DFT results

According to MACE-MPA-0 (machine-learned potential), Ga₂SiO₅ (Pnma, No. 62) (remark: without LO-TO splitting) has a top optical phonon of 1074 cm-1.
At the rVV10 level, W3MoSe8 (Imm2) (+1.5% uniaxial strain along [001]) shows a lattice constant a of 3.343 Å, a lattice constant b of 26.25 Å, a lattice constant c of 5.895 Å, a density of 8.210 g/cm³, a mean distance to the nearest neighbour of 2.572 Å and a shortest distance from W to its first shell of neighbours of 2.573 Å.
At the DFT (PBE) level, Mo₅Si₃ (pentamolybdenum trisilicide) (I4/mcm, No. 140) (on the lattice of Mo5Ge3) shows a density of states within about 0.4 eV of the Fermi level of 0.707 states/eV per atom.
According to PW91, YGaN₂ (P3̄m1, No. 164) has a mean electron mass of 0.25 m_e.
According to DFT-LDA, AlBP₂ (P3m1, No. 156) (remark: doubtful: it includes the strain energy of another functional's geometry) has an energy of formation of -0.03 eV/atom.
According to DFT-LDA, Pb₃SnTi₂O₉ (Cm, No. 8) has an energy of formation of -2.31 eV/atom.
According to PBE+U, Ba₂CrAsO₆ (Fm3̄m, No. 225) has a net moment of 0.00 μB/atom.
According to PET-MAD-S 1.6 (machine-learned potential), Pb₃HfZrTiO₉ (P3m1, No. 156) (+1% biaxial strain in the (0001) plane) has an energy relative to the unstrained cell of 2.498 meV/atom and a mean in-plane stress, positive in tension of 2.858 GPa.
At the HSE06 hybrid DFT level, AlGa3Sb4 (P-43m) shows a calculated smallest direct gap of 0.613 eV.
According to rev-vdW-DF2, VSnS4 (P-3m1) has a largest spin moment on one atom of 1.084 μB.
At the SevenNet-l3i5 (machine-learned potential) level, L11 NiCu shows an energy relative to the P4/mmm structure of -14.81 meV/atom.
According to DFT (PBE), PdNiGeSi (Pmn2₁, No. 31) (-3% biaxial strain in the (001) plane) has a density of states within about 0.2 eV of the Fermi level of 0.307 states/eV per atom.
According to rev-vdW-DF2, Si7C4Ge3 (R3m) (at 1 GPa) has a volume of 14.2 Å³/atom.
At the PBE+D3 level, BaCaMg₄As₄ (P2/m, No. 10) shows a volume of 25.0 Å³/atom.
According to r2SCAN meta-GGA, NaLiSb₂Se₄ (Pmm2, No. 25) (+2% uniaxial strain along [001]) has a lattice constant a of 4.062 Å, a lattice constant b of 5.689 Å, a lattice constant c of 8.705 Å, a density of 4.865 g/cm³, a mean distance to the nearest neighbour of 2.757 Å and a shortest distance from Li to its first shell of neighbours of 2.654 Å.
In the lab, Ge (Fd-3m) shows a bulk modulus of 77.2 GPa. At the GFN1-xTB (tight binding) level, diamond-cubic germanium shows a bulk modulus of 69 GPa.